Simulation summary

AlCu [C2/m, monoclinic], Cu randomly substituted for Al, 12.0 defects per 100 lattice sites, i.e. 24% of the Al sublattice by GGA-PBEsol (remark: a cell changed shape, which a film might not allow) → minimum interatomic distance r_min for Al-Al pairs 2.69 Å, closest Al···Cu contact 2.34 Å, minimum interatomic distance r_min for Cu-Cu pairs 2.35 Å
amorphous In-Zn oxide (In:Zn = 2:1), In atom (neighbours O at 2.08, 2.09 and 2.10 Å; nearest metal Zn at 3.19 Å; 1.75 Å from the defect) with the most spin in its sphere at an O vacancy (charge +1; the missing O was bonded to 4 In; nearest metals In at 1.7 Å, In at 2.4 Å, In at 2.5 Å, In at 2.8 Å and Zn at 3.6 Å) by HSE06 on r2SCAN geometries (remark: not checked against measurements; a learned potential made the glass; it may ionize in a larger cell; this method's Ga and In couplings were 30 to 70% too small in two measured radicals; the isotropic part lacks core polarization; this form is never the stable one in HSE06) → A_iso(¹¹⁵In) 3912 MHz, smallest-magnitude principal value of the ¹¹⁵In hyperfine tensor 3823 MHz, A_mid(¹¹⁵In) (hyperfine principal value of intermediate magnitude) 3826 MHz, ¹¹⁵In A-tensor principal value (largest by absolute value) 4088 MHz
clean Cu(111) + 9.1 Br/nm², recoil ejection of Br from the surface, momentum imparted along the outward normal to the topmost atom, Br, held to the surface by 1 Br-Cu bond, 0.66 nm² surface cell at 0 K by r2SCAN molecular dynamics (remark: this method missed its lab check on differences between elements' cohesive energies) → recoil energy at the ejection threshold 2.89 eV, recoil-threshold to frozen-atom-removal energy ratio 1.23
gaseous AlMe(iPr), name: isopropyl(methyl)aluminium by r2SCAN-D4//ωB97X-D3(BJ) → ionization energy (adiabatic) 6.15 eV
single gas-phase pair of neutral Nb and Sb atoms, lowest-energy state found, separate α and β spatial orbitals by scalar-relativistic r2SCAN → 2M_S at R = 0.35 Å 2, 2M_S at R = 0.4 Å 2, 2M_S at R = 0.45 Å 2, 2M_S at R = 0.5 Å 6, 2M_S at R = 0.6 Å 0.00, 2M_S at R = 0.7 Å 0.00
gas-phase reaction ScCl2I → ScCl2 + I by CCSD(T)//PBE0-D3(BJ) (remark: not checked against measurements) → enthalpy of bond dissociation at 298 K 356.2 kJ/mol
bare Ru(0001), reaction RuO4 → RuO3* + O* at a full inhibitor layer of 1,3-dimethylimidazol-2-ylidene (bound by IMe → C5H7N2* + ½ H2; 3.8 per nm²), less one molecule per cell,, 1.57 nm² cell by rev-vdW-DF2//r2SCAN+rVV10 (remark: not checked against measurements; a structure isn't fully relaxed; its electronic state is in doubt; other bonds change too) → reaction energy from the separated reactants to the adsorbed products -5.02 eV
amorphous oxide with a metal composition of In:Ga:Zn = 1:4:1, Ga atom (neighbours O at 1.83, 1.84, 1.87 and 1.90 Å; nearest metal Ga at 2.87 Å; 2.75 Å from the defect) at interstitial H (charge +1; as a hydroxyl; nearest metals Ga at 2.5 Å, In at 2.7 Å, Ga at 2.8 Å, In at 3.1 Å and Ga at 3.2 Å) by r2SCAN meta-GGA (remark: such values missed their lab check; a learned potential made the glass) → ⁷¹Ga quadrupolar coupling constant C_Q 17.2 MHz, EFG asymmetry parameter η 0.21
BCl3 adsorbed on Ge(100)-(2×1), with one OH and one H on each dimer, and every OH on the same side of the row, coverage 0.78 per nm², intact by HSE06-D3//r2SCAN+rVV10 (remark: not checked against measurements; at best metastable, as a reacted form is lower in r2SCAN+rVV10) → adsorption energy, negative when adsorption is favourable -1.51 eV
antiparallel HfSe2 homobilayer switching from AbC AcB to AbC BaC stacking by interlayer sliding, compressed along the stacking direction at 2 GPa, stacking written bottom first, anions in caps by r2SCAN+rVV10 (remark: not checked against measurements) → in-plane lattice constant held at the single-layer value 3.748 Å, change in electrostatic potential difference across the slab (vacuum above minus vacuum below) -154.7 mV, reversible 2D polarisation P_⊥ (half the absolute change in perpendicular dipole moment per unit area) 0.685 pC/m, sliding activation barrier E_a 25.24 meV per unit cell, area-normalized sliding barrier 2.075 meV Å⁻², max. interlayer shear stress 480 MPa
hexagonal wurtzite Al0.67Sc0.33N with a cation-site Ti fraction of 8.33% and an anion-site C fraction of 8.33%, 0 GPa, Al28Sc16Ti4C4N44 quasirandom supercell, single configuration by r2SCAN meta-GGA (remark: the same calculation in r2SCAN+rVV10 missed its lab check) → k_t² 23.1 %
amorphous HfO2 with 6.7×10¹⁴ OH/cm², reaction SiMe3(NMe2) → SiMe3* + NMe2* (with further changes of bonds; SiMe3(NMe2) = (dimethylamino)trimethylsilane), slab cell with a surface area of 1.19 nm² by rev-vdW-DF2//r2SCAN+rVV10 (remark: r2SCAN+rVV10 missed its lab check on barriers; one patch of a glass that a learned potential made) → reaction barrier from the adsorbed state 1.45 eV, transition-state energy referenced to the reactants at infinite separation 0.57 eV
TiI4(ads) → TiI3(ads) + I(ads) on TiN(100) with mixed N/Ti termination by harmonic transition-state theory on r2SCAN+rVV10//rev-vdW-DF2 (remark: the same calculation in rev-vdW-DF2 missed its lab check on barriers; an adsorbed state has a lower form, perhaps behind a barrier; DFT didn't follow the whole path) → log10(k_1/s⁻¹), forward step, T = 200 °C 11.7, log10(k_1/s⁻¹), forward step, T = 300 °C 11.8, log10(k_1/s⁻¹), forward step, T = 400 °C 11.8
gaseous AlFI2, name: fluorodiiodoaluminium by binary-encounter-Bethe (BEB) theory on Hartree-Fock orbitals with an ωB97M-V threshold (remark: not checked against measurements) → σ_ion (total, electron impact, 12 eV) 0.881 Å², σ_ion (total, electron impact, 15 eV) 3.26 Å², σ_ion (total, electron impact, 20 eV) 6.59 Å², σ_ion (total, electron impact, 30 eV) 10.5 Å², σ_ion (total, electron impact, 50 eV) 12.9 Å², σ_ion (total, electron impact, 70 eV) 12.9 Å²
diffusion of the Al self-interstitial along the Σ7 (321)[-111] symmetric tilt grain boundary in CsCl-type RuAl by r2SCAN meta-GGA (remark: not checked against measurements; a path might leave an antisite behind; may depend on the cell's width; the defect's lowest form includes an antisite, and might come apart) → lowest activation energy for migration along the boundary minus that in the bulk 0.51 eV, migration barrier in the easiest direction minus the bulk's, plus the segregation energy -3.39 eV
P in place of one Ni atom 5.2 Å below the ferromagnetic Ni(100) surface by rev-vdW-DF2 → z(P) − z(top atoms of clean surface) -5.20 Å, deviation of the phosphorus atom from the regular lattice position 0.00 Å, P–Ni nearest-neighbour distance 2.45 Å, Bader net atomic charge Q(P) -0.24 e, change in the slab's magnetic moment -2.3 μB, largest atomic displacement in the host lattice 0.02 Å
gas-phase dissociative electron attachment e⁻ + CF2=CFCH=CH2 → CH2CHCCF2 + F⁻, parent molecule: 1,1,2-trifluoro-1,3-butadiene by B2GP-PLYP-D3(BJ)//ωB97X-D3(BJ) (remark: not checked against measurements) → thermochemical onset at 0 K 1.45 eV
the aqueous cleavage of the Ge-Si bond of Ge(SiH3)(OH)2-SiH3 (a cluster model of SiGe) by OH⁻ with N(CH3)4⁺, 3 further explicit waters, etchant at 1 mol/L, its parts already together, associative path by ωB97M-V/C-PCM//B3LYP-D4 (remark: this method missed its lab check; the change with temperature is unreliable; ωB97M-V's barriers for Ge and SiGe are far above those from measured etch rates) → log10 of the per-bond transition state theory rate in s⁻¹ at 80 °C with 1 M preformed etchant complex 2.7
alpha-AlF3 [R-3c], Ru on Al's site, with the pure elements as reservoirs by HSE06 hybrid DFT (remark: a hybrid suits this metal reservoir poorly; not checked against measurements) → defect formation energy at mid-gap 8.01 eV, defect charge state q (E_F at midgap) 0.00 e, defect formation energy at the valence band maximum (q = +2) 2.81 eV, defect formation energy at the valence band maximum (q = +1) 4.26 eV, defect formation energy at the valence band maximum (q = 0) 8.01 eV, defect formation energy at the valence band maximum (q = -1) 14.78 eV
HCl adsorbed on Ir(111) precovered with 5.8 CO per nm², 1.03 nm² cell by RPBE//rev-vdW-DF2 (remark: the same calculation in rev-vdW-DF2 missed its lab check on clean surfaces; it binds differently on the clean surface) → change in adsorption energy relative to the clean surface (positive = weaker binding) -0.02 eV
Mg/W co-substituted Pca2₁ ZrO2 (Mg on 3.12% of cation sites, W on 3.12% of cation sites), 0 GPa, Zr30MgWO64 quasirandom supercell, single configuration by r2SCAN+rVV10 (remark: not checked against measurements) → average high-frequency dielectric constant ε_∞ 5.08
intermediate of the gas-phase oxidative addition Ru(PhEt) + H2 → RuH2(PhEt), triplet, with both the old and the new bonds; PhEt: ethylbenzene by PBE0-D3(BJ)//ωB97X-D3(BJ) (ωB97X-V for some structures) (remark: not checked against measurements) → 298 K enthalpy referenced to the isolated reactants -83.6 kJ/mol
one palladium atom on free-standing monolayer 1H-MoS2 with one molybdenum vacancy by rev-vdW-DF2 on r2SCAN+rVV10 geometries (remark: the same calculation in r2SCAN+rVV10 missed its lab check) → E_ads at the most favorable site, referenced to the isolated atom, positive for binding 6.16 eV, E_TS − E_free atom for penetration through the sheet -5.75 eV, most favourable site energy, adatom on the perfect sheet taken as zero -3.82 eV, transition-state energy for passing through the sheet, relative to an adatom on the pristine sheet -3.40 eV
scission of surface-bound CH2CCH into surface-bound CH2C and CH on Co(0001) by RPBE//rev-vdW-DF2 → reaction barrier measured from the adsorbed reactant 1.09 eV